HfZr3O8 (space group I-42m) / GGA-PBEsol / conduction-band effective mass 0.80 m₀
InBNAs (space group #187) / LDA / conduction-band effective mass 0.17 m₀
K4HF3 (space group #123) / PBE+D3 / conduction-band effective mass 0.67 m₀
delafossite TaCuN2, -0.8% biaxial strain in the (10-10) plane / GGA-PBE (remark: doubtful) / conduction-band effective mass 0.39 m₀
Ge2ZrSiO6 (space group #123) / LDA / conduction-band effective mass 0.23 m₀
InCuGeS4 (space group #82), -2.4% biaxial strain in the (001) plane / LDA / conduction-band effective mass 0.19 m₀
GaScLa2O6 (space group #225) / GGA-PBEsol / conduction-band effective mass 0.60 m₀
LiGeNbO5 (space group #62), -1.5% uniaxial strain along [100], other dimensions held / GGA-PBE (remark: doubtful) / conduction-band effective mass 1.77 m₀